{"compound": "LiYSiO4", "space_group": "I-4", "method": "HSE06 hybrid DFT", "computed least direct gap [eV]": 6.74, "density [g/cm³]": 4.10, "energy above competing phases [meV/atom]": 113}
{"compound": "alpha-LiNH2", "method": "HSE06 hybrid DFT", "computed least direct gap [eV]": 5.00, "density [g/cm³]": 1.20, "energy above competing phases [meV/atom]": -80, "lab value": "density 1.178 g/cm³ (tetragonal)"}
{"compound": "zircon (ZrSiO4)", "method": "HSE06 hybrid DFT", "computed least direct gap [eV]": 6.78}
{"compound": "hexagonal CsScSe2", "space_group": "P63/mmc, hexagonal", "method": "r²SCANh", "computed least direct gap [eV]": 3.07, "density [g/cm³]": 4.79}